{"compound": "Sn2Hg3Rb2S8", "space_group": "P-1, no. 2", "method": "r²SCAN+D3(BJ)-ATM", "effective mass of electrons [m_e]": 0.32}
{"compound": "NiRbC2N2Br", "space_group": "I4/mmm, no. 139", "method": "DFT-PBEsol", "maximum site-projected spin moment [μB]": 1.431}
{"compound": "Ga2Ti3N", "space_group": "P4132, no. 213", "system": "(001) surface plane, slab thickness = 10.2 Å", "method": "DFT-PBEsol", "average DOS within approximately ±0.2 eV of the Fermi level [states/eV per atom]": 0.761}
{"compound": "InPtPdCa2", "space_group": "C2, no. 5", "method": "DFT-r2SCAN", "average DOS within approximately ±0.4 eV of the Fermi level [states/eV per atom]": 0.367, "shear modulus (VRH average) [GPa]": 29.04, "aggregate Young's modulus Y (VRH) [GPa]": 76.60, "E_mix (ref. Ca2Pt2In and Ca2Pd2In, both C2/c) [meV/atom]": -3.132, "ν_VRH": 0.319, "aggregate compressional wave velocity V_P [km s⁻¹]": 3.881}
{"compound": "AgSn5", "space_group": "Cmmm", "system": "(010) surface, 22.0 Å film", "method": "DFT (LDA)", "electron work function [eV]": 4.31}
{"compound": "Mo3V2Ta3", "space_group": "Immm, no. 71", "method": "DFT-r2SCAN", "average DOS within approximately ±0.2 eV of the Fermi level [states/eV per atom]": 0.815}
{"compound": "Pd3Te4", "space_group": "C2/m, no. 12", "method": "SG4", "average DOS within approximately ±0.4 eV of the Fermi level [states/eV per atom]": 0.516}
{"compound": "RhAsS", "space_group": "Pca21", "system": "Ir substituting for Rh, 1 in 8", "method": "optB86b-vdW", "remark": "doubtful: it includes the strain energy of another functional's geometry", "ΔE_sub [eV]": 0.18}
{"compound": "zinc-blende cadmium telluride", "space_group": "F-43m, no. 216", "system": "Sn substituting for Cd, sublattice concentration 1/16", "method": "SevenNet-l3i5 (machine-learned potential)", "ΔE_sub [eV]": 0.89}
{"compound": "SnZr2", "space_group": "I4/mmm, no. 139", "system": "(001) surface plane, slab thickness = 14.3 Å", "method": "DFT-PBEsol", "surface formation energy [J/m^2]": 2.43}
{"compound": "orthorhombic BeSiN2", "space_group": "Pna21", "system": "(010) surface, 11.5 Å film", "method": "HSE12s", "electron affinity [eV]": 2.38}
{"compound": "ZnCd4SeTe4", "space_group": "I-4m2, no. 119", "system": "neutral Cd antisite on the Te site (next to 2 Cd and 2 Zn), 30 atoms per supercell", "method": "DFT-HSE06", "calculated widest DOS gap near the Fermi level E_F [eV]": 0.686, "calculated electronic gap between occupied and empty levels [eV]": 0.686}
{"compound": "NbNiP2", "space_group": "P63/mmc, no. 194", "system": "(11-20) surface plane, slab thickness = 8.4 Å", "method": "vdW-DF2", "remark": "doubtful: it includes the strain energy of another functional's geometry", "surface formation energy [J/m^2]": 1.50}
{"compound": "Mg2CdTe3", "space_group": "Cc", "system": "(010) surface, 6.8 Å film", "method": "DFT-HSE06", "calculated VBM–CBM gap [eV]": 2.89}
{"compound": "Nb7Ir6", "space_group": "R-3m", "method": "PET-OMAD-S (machine-learned potential)", "volume per atom [Å^3/atom]": 16.2}
{"compound": "KNaC2", "space_group": "Pnma", "system": "(010) surface, 13.6 Å film", "method": "DFT-HSE06", "surface formation energy [J/m^2]": 0.43}
{"compound": "SnCuRhMg", "space_group": "F-43m, no. 216", "system": "(110) surface plane, slab thickness = 4.4 Å", "method": "DFT-HSE06", "remark": "doubtful: it includes the strain energy of another functional's geometry", "surface formation energy [J/m^2]": 0.96}
{"compound": "Mo5WTa6", "space_group": "C2/m, no. 12", "system": "Ti substituting for Mo (site 3 of 3), sublattice concentration 1/10", "method": "DFT-PBEsol", "average DOS within approximately ±0.4 eV of the Fermi level [states/eV per atom]": 0.816}
{"compound": "VMo3S3Te5", "space_group": "P1, no. 1", "system": "Ta substituting for Mo (site 1 of 3), sublattice concentration 1/6", "method": "DFT (LDA)", "average DOS within approximately ±0.4 eV of the Fermi level [states/eV per atom]": 0.485}
{"compound": "Ti2NbMo5", "space_group": "I4/mmm", "system": "Ta substituting for Nb, 1 in 4", "method": "DFT-PBEsol", "average DOS within approximately ±0.4 eV of the Fermi level [states/eV per atom]": 0.973}
{"compound": "AlInTiHf", "space_group": "P4mm, no. 99", "method": "DFT-PBEsol", "average DOS within approximately ±0.4 eV of the Fermi level [states/eV per atom]": 0.757}
{"compound": "Hf2N2Se", "space_group": "Immm, no. 71", "system": "(010) surface plane, slab thickness = 12.3 Å", "method": "HISS", "calculated min. direct gap [eV]": 3.865}
{"compound": "Ga5AgMg4", "space_group": "P4/mmm, no. 123", "system": "(101) surface plane, slab thickness = 11.9 Å", "method": "DFT-HSE06", "average DOS within approximately ±0.2 eV of the Fermi level [states/eV per atom]": 0.263}
{"compound": "In2NiTe4", "space_group": "I-4, no. 82", "system": "I substituting for Te, sublattice concentration 1/20", "method": "DFT-r2SCAN", "average DOS within approximately ±0.4 eV of the Fermi level [states/eV per atom]": 0.301, "spin polarization around the Fermi energy [%]": -81.93, "total spin magnetic moment of the cell [μB]": 9, "maximum site-projected spin moment [μB]": 1.218}